Simulation summary

Within GFN1-xTB (tight binding), WSSe [P-3m1] ([11-20] axis strained uniaxially by +1.5%) is found to have a frequency of the lowest Γ-point optical mode (negative values denote imaginary frequencies) of 22.64 cm⁻¹.

Mg3Cu5O8 [Pm] was studied in SevenNet-0 (machine-learned potential), where its frequency of the lowest Γ-point optical mode (negative values denote imaginary frequencies) equals 51.09 cm⁻¹.

Cu<sub>3</sub>TaTe<sub>4</sub> (copper tantalum telluride) [P-43m] was studied in DFT-r2SCAN, where its frequency of the lowest Γ-point optical mode (negative values denote imaginary frequencies) equals 66.51 cm⁻¹.

NbP (niobium monophosphide) [I4<sub>1</sub>md] (at a pressure of 5 GPa) was studied in optB88-vdW, where its frequency of the lowest Γ-point optical mode (negative values denote imaginary frequencies) equals 178.5 cm⁻¹.

Within GFN1-xTB (tight binding), WNbSSe<sub>3</sub> [P3m1] is found to have a frequency of the lowest Γ-point optical mode (negative values denote imaginary frequencies) of 13.75 cm⁻¹.

Within PET-OMat-S (machine-learned potential), zinc-blende manganese mononitride [F-43m] (biaxially strained by -2% in the (110) plane) is found to have a frequency of the lowest Γ-point optical mode (negative values denote imaginary frequencies) of 556.6 cm⁻¹.

Within r²SCAN+D3(BJ)-ATM, α-quartz silicon(IV) oxide (biaxially strained by +1% in the (0001) plane) is found to have a frequency of the lowest Γ-point optical mode (negative values denote imaginary frequencies) of 128.9 cm⁻¹, an orientationally averaged electronic relative permittivity ε<sub>r</sub>,∞ of 2.383, an orientationally averaged refractive index in the long-wavelength limit of 1.544 and a refractive index difference n<sub>e</sub> − n<sub>o</sub> of 0.006. In the lab, unstrained SiO2 (quartz, P3121) shows a refractive index of 1.55 (rounded) and a size of the birefringence of 0.009 (approximate value). In the lab, unstrained SiO2 (α-quartz, P3121) shows an electronic permittivity of 2.4.

Within rigid-ion Morse (force field), ordered Mg<sub>0.5</sub>Zn<sub>0.5</sub>O [P3m1] (+3% shear, axes [1-100] and [11-20]) is found to have a frequency of the lowest Γ-point optical mode (negative values denote imaginary frequencies) of 131.7 cm⁻¹.

Within MACE-MPA-0 (machine-learned potential), Al<sub>2</sub>PtCo [Imm2] is found to have a frequency of the lowest Γ-point optical mode (negative values denote imaginary frequencies) of 76.17 cm⁻¹.

Within SevenNet-0 (machine-learned potential), W<sub>2</sub>MoTa [F-43m] is found to have a frequency of the lowest Γ-point optical mode (negative values denote imaginary frequencies) of 80.19 cm⁻¹.

Ge3Si3N8 [P-6] (+2% biaxial strain in the (0001) plane, other dimensions held) was studied in PET-OMAD-S (machine-learned potential), where its frequency of the lowest Γ-point optical mode (negative values denote imaginary frequencies) equals 134.1 cm⁻¹.

hcp lutecium was studied in DFT-PBEsol, where its frequency of the lowest Γ-point optical mode (negative values denote imaginary frequencies) equals 73.18 cm⁻¹.

Within SevenNet-0 (machine-learned potential), LaHgAl3 [I4mm] is found to have a frequency of the lowest Γ-point optical mode (negative values denote imaginary frequencies) of 46.77 cm⁻¹.

Within MACE-MPA-0 (machine-learned potential), ordered Ga<sub>0.5</sub>Al<sub>1.5</sub>O<sub>3</sub> [R3] is found to have a frequency of the lowest Γ-point optical mode (negative values denote imaginary frequencies) of 209.4 cm⁻¹.

Within SevenNet-0 (machine-learned potential), Ge3Sc2Se3Te3 [C2/m] is found to have a frequency of the lowest Γ-point optical mode (negative values denote imaginary frequencies) of -105.1 cm⁻¹.

Cs2PdI6 [I4/mmm] was studied in DFT-PBE, where its frequency of the lowest Γ-point optical mode (negative values denote imaginary frequencies) equals -30.78 cm⁻¹.

Within SevenNet-0 (machine-learned potential), NiFeO<sub>2</sub> [P3m1] is found to have a frequency of the lowest Γ-point optical mode (negative values denote imaginary frequencies) of -100.2 cm⁻¹.

ZnCd<sub>2</sub>SeTe<sub>2</sub> [Imm2] was studied in Stillinger-Weber (force field), where its frequency of the lowest Γ-point optical mode (negative values denote imaginary frequencies) equals 65.73 cm⁻¹.

Ni2InSb [Immm] (at 4 GPa) was studied in PET-OMat-S (machine-learned potential), where its frequency of the lowest Γ-point optical mode (negative values denote imaginary frequencies) equals 73.90 cm⁻¹.

ordered In<sub>0.5</sub>Ga<sub>0.5</sub>Se [P6<sub>3</sub>mc] (biaxially strained by -1% in the (0001) plane) was studied in PET-OMat-S+D3(BJ) (machine-learned potential), where its frequency of the lowest Γ-point optical mode (negative values denote imaginary frequencies) equals 18.13 cm⁻¹.

Within DFT-PBEsol, SrGa<sub>2</sub> (strontium digallide) [P6/mmm] (uniaxially strained by -4.5% along [1-100], zero transverse strain) is found to have a frequency of the lowest Γ-point optical mode (negative values denote imaginary frequencies) of 67.24 cm⁻¹.

Sc<sub>2</sub>Pb<sub>3</sub>O<sub>5</sub>F<sub>2</sub> [I4/mmm] was studied in DFT-PBEsol, where its frequency of the lowest Γ-point optical mode (negative values denote imaginary frequencies) equals -106.3 cm⁻¹.

In<sub>2</sub>NSb [P3m1] was studied in DFT (LDA), where its frequency of the lowest Γ-point optical mode (negative values denote imaginary frequencies) equals 34.17 cm⁻¹.

WC-type vanadium(III) nitride [P-6m2] ([1-100] axis strained uniaxially by +3%) was studied in SevenNet-l3i5 (machine-learned potential), where its frequency of the lowest Γ-point optical mode (negative values denote imaginary frequencies) equals 438.3 cm⁻¹.

ordered LiGa<sub>0.5</sub>Al<sub>0.5</sub>Ge [R3m] was studied in DFT-PBEsol, where its frequency of the lowest Γ-point optical mode (negative values denote imaginary frequencies) equals 73.58 cm⁻¹.

In<sub>3</sub>P<sub>2</sub>As [Imm2] was studied in MACE-MPA-0 (machine-learned potential), where its frequency of the lowest Γ-point optical mode (negative values denote imaginary frequencies) equals 64.22 cm⁻¹.

Al<sub>5</sub>NiW<sub>2</sub> [P4/mmm] was studied in EAM (force field), where its frequency of the lowest Γ-point optical mode (negative values denote imaginary frequencies) equals 71.25 cm⁻¹.

Within SevenNet-0 (machine-learned potential), RbCdF<sub>3</sub> (rubidium trifluorocadmate) [Pm-3m] is found to have a frequency of the lowest Γ-point optical mode (negative values denote imaginary frequencies) of 55.99 cm⁻¹.

Within DFT-PBE, a free-standing 2D crystal of VSe<sub>2</sub> (vanadium(IV) selenide) (strained +1% along both in-plane axes) is found to have a frequency of the lowest Γ-point optical mode (negative values denote imaginary frequencies) of 115.3 cm⁻¹.

Cu<sub>4</sub>Cd<sub>3</sub>O<sub>7</sub> [Imm2] was studied in SevenNet-0 (machine-learned potential), where its frequency of the lowest Γ-point optical mode (negative values denote imaginary frequencies) equals 41.61 cm⁻¹.

Within PBE+D3, Sb<sub>2</sub>Se<sub>2</sub>Te [R-3m] (biaxially strained by +2% in the (0001) plane) is found to have a frequency of the lowest Γ-point optical mode (negative values denote imaginary frequencies) of 54.19 cm⁻¹.

FePbCO<sub>2</sub> [P4/mmm] was studied in SevenNet-0 (machine-learned potential), where its frequency of the lowest Γ-point optical mode (negative values denote imaginary frequencies) equals -146.6 cm⁻¹.